Simulation summary

[r2SCAN meta-GGA] Cd3BeSe4 in I-42m: absolute ratio of negative- to positive-Grüneisen mode contributions to thermal expansion at 300 K, calculated with r²SCAN = 22 %, mean linear thermal expansion coefficient at 300 K within the full quasi-harmonic approximation (r2SCAN) = 6.9 ppm/°C, mean linear CTE mismatch with 17 × 10⁻⁶/K at 300 K (r2SCAN) = 10.3 ppm/°C
[r2SCAN meta-GGA] SrAcCrO4 in I4mm: absolute ratio of negative- to positive-Grüneisen mode contributions to thermal expansion at 300 K, calculated with r²SCAN = 0.00 %, mean linear thermal expansion coefficient at 300 K within the full quasi-harmonic approximation (r2SCAN) = 10.3 ppm/°C